DFT results

crystal; symmetry; method; result
Rh₂CrSb; I4/mmm; PBE; "largest local moment 3.02 Bohr magnetons; saturation magnetisation μ_0M_s 0.00 T; Fermi-level spin polarization magnitude 0.0 %; E(lowest non-FM order) − E(FM) -157 meV per magnetic atom"
CuAl₂Cl₇; Cc; r²SCAN+rVV10; magnetic moment per atom 0.00 μ_B/atom
CsLaTe₂; R3̄m; r²SCAN+rVV10; bulk modulus B0 28 GPa
Mg(OH)₂·H₂O; P2₁; r²SCAN+D3; "mass per unit volume 2.13 g/cm^3; decomposition energy (negative if stable) 25 meV per atom"
RbLa₂TaO₆; P3̄1m; HSE06; magnetic moment per atom 0.00 μ_B/atom
Re3OsN; P-6m2; r2SCAN; bulk modulus B0 419 GPa
Cu₃Hg₂S₂Cl₃; Imm2; r²SCAN+rVV10; cell volume per atom 21.6 A^3/atom
ThNBr; P4/nmm; r²SCAN+D4; cell volume per atom 21.5 A^3/atom
Ti₃InC₂ MAX phase; -; r2SCAN; "mass per unit volume 5.84 g/cm^3; decomposition energy (negative if stable) -16 meV per atom; cohesive energy (E_coh) 6.17 eV atom⁻¹; density of states at the Fermi energy 0.27 per eV per atom"
ZnBe2O3; Cc; r²SCANh; "theoretical Eg^dir 5.33 eV; mass per unit volume 4.44 g/cm^3"
Rb₂Ta₂O₃F₆; P3̄m1; HSE06; heat of formation -3.20 eV atom⁻¹
CsRbO; F4̄3m; r²SCAN+rVV10; cell volume per atom 31.6 A^3/atom
Sr₂ScOsO₆; C2/m; HSE06; theoretical band gap 1.82 eV
ScAl3C3; R3m; HSE06; theoretical band gap 1.29 eV
TiIr; P4/mmm; r2SCAN; heat of formation -0.93 eV atom⁻¹
KBa₂Au₂Bi; P3̄m1; HSE06; theoretical band gap 0.00 eV
CeRh₂P₂; P4/nmm; r2SCAN; "mass per unit volume 8.23 g/cm^3; decomposition energy (negative if stable) -19 meV per atom; cohesive energy (E_coh) 5.56 eV atom⁻¹; density of states at the Fermi energy 0.59 per eV per atom"
Mg₂Cd₂TeS₃; Pmc2₁; HSE06; theoretical Eg^dir 1.92 eV
POF₃; R3̄m; r²SCAN+D4; magnetic moment per atom 0.00 μ_B/atom
RhO(OH); Pmn21; r²SCAN+D4; cell volume per atom 8.2 A^3/atom
NiGaO(AsO4); C2/c; r²SCAN+U; heat of formation -1.62 eV atom⁻¹
Pb2HgCrO6; P-1; PBE; heat of formation -1.34 eV atom⁻¹
VOBr; I4/m; PBE; "largest local moment 1.50 Bohr magnetons; saturation magnetisation μ_0M_s 0.44 T; Fermi-level spin polarization magnitude 100 %; E(lowest non-FM order) − E(FM) 9 meV per magnetic atom"
MnBr; C2/m; r²SCAN+U+rVV10; magnetic moment per atom 0.00 μ_B/atom